crystal & space group & functional & splitting of the top two valence bands [eV] \\
\hline
LBGO & No. 144 & r2SCAN meta-GGA & 0.38 \\
CaLiCs2Br5 & No. 36 & r2SCAN+rVV10 & 0.00 \\
Li2Se2O7 & Pnma & r2SCAN meta-GGA & 0.00 \\
Ba2PbWO6 & C2/m & r2SCAN meta-GGA & 1.18 \\
CoMgCsH6 & No. 149 & r2SCAN meta-GGA & 0.01 \\
C2H5AgN2O5 & P21 & r2SCAN+rVV10 & 0.00 \\
La2GeBr2 & No. 166 & r2SCAN+rVV10 & 0.00 \\
CaPbC2O6 & No. 148 & r2SCAN meta-GGA & 0.44 \\
α-KNO3 & Pnma & r2SCAN meta-GGA & 0.00 \\
orthorhombic perovskite lanthanum scandium oxide & - & r2SCAN meta-GGA & 0.00 \\
Nb2SrLiO6F & No. 119 & r2SCAN meta-GGA & 0.03 \\
α-plumbous oxide & - & r2SCAN+rVV10 & 1.48 \\
TlCuTc2O8 & C2/m & r2SCAN meta-GGA & 0.34 \\
ZnMg4Se5 & No. 160 & r2SCAN+rVV10 & 0.00 \\
Sr2PdTeO6 & C2/m & r2SCAN meta-GGA & 0.34 \\
Tm3ErLi4Te8 & No. 166 & r2SCAN+rVV10 & 0.00 \\
CdLaRbCl6 & No. 163 & r2SCAN+rVV10 & 0.00 \\
ScPaSr2As4 & No. 10 & r2SCAN+rVV10 & 0.00 \\
C5H10BrN3O & No. 2 & r2SCAN+rVV10 & 0.01 \\
double perovskite TaInCa2O6 & - & r2SCAN meta-GGA & 0.00 \\
ScSr3As3 & No. 62 & r2SCAN+rVV10 & 0.00 \\
ZrCaCl6 & No. 163 & r2SCAN+rVV10 & 0.00 \\
barium orthothiosilicate & No. 40 & r2SCAN+rVV10 & 0.07 \\
C6H6CuIN2O & No. 14 & r2SCAN+rVV10 & 0.00 \\
lanthanum rhodium oxide & No. 74 & r2SCAN meta-GGA & 0.22 \\
potassium cyanide & No. 9 & r2SCAN meta-GGA & 0.00 \\
BiIrS & P213 & r2SCAN meta-GGA & 0.23 \\
tetragonal double perovskite barium yttrium tantalate & - & r2SCAN meta-GGA & 0.00 \\
InHgS & No. 12 & r2SCAN+rVV10 & 1.47 \\
Y3AgSiSe7 & P63 & r2SCAN meta-GGA & 0.00 \\
Ga2Sr3Sb4 & No. 15 & r2SCAN+rVV10 & 0.52 \\
CaSrSe2 & No. 166 & r2SCAN+rVV10 & 0.00 \\